Calculated properties

Within r²SCAN, Cu interstitial at the Cd-core 30° Shockley partial dislocation in cubic cadmium(II) telluride (CdTe) (F-43m, No. 216) (Burgers vector 1/6⟨112⟩, line along ⟨110⟩, glide plane (111), core structure: glide set, unreconstructed, one defect per 18.5 Å of line) is found to have a distance between copper and its closest atom in the bulk, charge +1 of 2.64 Å and a q_Löwdin(Cu), bulk, defect charge +1 of 0.50 e.

Within r²SCAN+rVV10, a free-standing (110) film of 10 cation layers cut from zinc blende (F-43m) ZnO (Miller indices referred to a 4.5 × 4.5 × 4.5 Å cell, 2×2 surface cell, 6 H₂O adsorbed per 58 Å² cell on each surface) (remark: not checked against measurements; sensitive to the arrangement of H) is found to have a size of the vacuum-level shift from one face to the other of 0.01 eV and a Δ(E_vac − E_VBM) relative to the bare film (bulk VBM, mean of the two faces) of -0.99 eV.

Within optB88-vdW on rev-vdW-DF2 geometries, an ordered monolayer of the carboxylic acid C12H24O3 (R-COOH → RCOO* + H*, R = 11-hydroxyundecyl, H* on a surface anion) on rutile SnO₂, clean (110) surface (1-molecule cell, 2.33 molecules/nm²) (remark: this kind of calculation missed its lab check; sensitive to the slab's thickness; such changes were mostly too negative) is found to have a coating-induced work function change Δφ from the vacuum level shift under flat-band conditions of -1.78 eV.

Within detailed balance with unit sticking on r²SCAN+rVV10//rev-vdW-DF2, NH₃ adsorbed on RuAl(110) exposing both Al and Ru atoms (remark: the same calculation in rev-vdW-DF2 missed its lab check on binding energies; the slab's lower magnetic state isn't used) is found to have a base-10 logarithm of the desorption rate constant in s⁻¹ at 200 °C of 3.7, a base-10 logarithm of the desorption rate constant in s⁻¹ at 300 °C of 5.6 and a base-10 logarithm of the desorption rate constant in s⁻¹ at 400 °C of 7.0.

The reaction Si-O + NH3 → Si-NH2 + H-O of one molecule with one Si-O bond in a-HfSiO₄ (at the saddle point for breaking a typical 1.62 Å bond between the Si under attack (4 O neighbors) and the leaving O (2 Si neighbors, bond angle 133°)) was studied in r²SCAN+rVV10 (remark: a learned potential made the glass; other bonds change too; a higher saddle may lie on the way; the search may have missed a lower form), where its imaginary vibrational frequency with the remaining glass atoms frozen equals 677 1/cm, its Si(attacked)–O(leaving) distance equals 3.46 Å, its Si···N separation of the attacked centre and the guest molecule's N equals 1.76 Å, its distance between the N of the molecule and the transferred H equals 1.42 Å and its O(leaving)–H(transferred) distance equals 1.13 Å.

Within HSE06 ΔSCF, an O atom (bonded to 1 H at 0.99 Å and 2 In at 2.26 to 2.30 Å; bonded to the added H; 4.5 Å into the bixbyite In2O3 from the interface) at Mg on In's site with added H (charge 0; 3.8 Å into the bixbyite In2O3 from the interface) in a stack of amorphous Al₂O₃ layer on a bixbyite-structured In₂O₃(001) substrate (remark: atoms' shifts narrowly missed their lab check; one small model of the interface) is found to have an O 1s binding energy shift with respect to the same atom without the defect of 1.54 eV.

The substitutional-interstitial Al-O pair (Al on the Ru site) in hexagonal elemental ruthenium (Ru) (P6₃/mmc, No. 194) (96-atom host supercell) was studied in r²SCAN, where its pair separation r(Al–O) for the most stable structure identified equals 1.72 Å.

boron phosphide stacked AbA Ca on WSSe whose Se, W and S planes run from the bottom up (stacking written from the bottom layer up, anion sites capitalized, lattice mismatch fully accommodated by strain) was studied in r²SCAN+rVV10 (remark: not checked against measurements), where its computed band gap equals 1.15 eV.